DFT results

Compound, Symmetry, Functional, Result
trigonal Al2 Pd3 Pt1 Y2, No. 156, r2SCAN meta-GGA, first-neighbor distance r(Pt–Al) 2.58 Å; first-neighbor distance r(Pd–Al) 2.60 Å; first-neighbor distance r(Y–Pd) 2.93 Å; first-neighbor distance r(Y–Pt) 2.95 Å
tetragonal Bi2 La1 Pd1, No. 139, r2SCAN+rVV10, first-neighbor distance r(Pd–Bi) 2.79 Å; shortest Bi–Bi bond length 3.32 Å; first-neighbor distance r(La–Pd) 3.33 Å
monoclinic Ca2 N4 Pu1 Zr1, No. 10, r2SCAN meta-GGA, first-neighbor distance r(Zr–N) 2.27 Å; first-neighbor distance r(Pu–N) 2.34 Å; first-neighbor distance r(Ca–N) 2.50 Å
KCaRuCl6, P-31c, r2SCAN+rVV10, first-neighbor distance r(Ru–Cl) 2.38 Å; first-neighbor distance r(Ca–Cl) 2.72 Å; first-neighbor distance r(K–Cl) 3.06 Å
tetragonal In3 Pt4 Sr2 Y1, No. 115, r2SCAN meta-GGA, first-neighbor distance r(Pt–In) 2.68 Å; first-neighbor distance r(Y–Pt) 2.82 Å; first-neighbor distance r(Sr–Pt) 3.43 Å
Eu2Sn3O8, C2/m, r2SCAN meta-GGA, first-neighbor distance r(Sn–O) 2.06 Å; first-neighbor distance r(Eu–O) 2.40 Å
monoclinic O12 Pu3 Tl2 Zn1, No. 12, r2SCAN meta-GGA, first-neighbor distance r(Pu–O) 1.84 Å; first-neighbor distance r(Zn–O) 2.05 Å; first-neighbor distance r(Tl–O) 2.83 Å
rhombohedral F6 K1 Rb2 Sn1, No. 166, r2SCAN meta-GGA, first-neighbor distance r(Sn–F) 1.97 Å; first-neighbor distance r(K–F) 2.53 Å; first-neighbor distance r(Rb–F) 2.71 Å